Formula & Symmetry & Method & V/N [Å3/atom] \\
\hline
GaB3As3P & P3m1 & PBEsol & 14.9 \\
monoclinic Nb3Ta3As3Sb2P & C2, monoclinic & HSE06 & 18.2 \\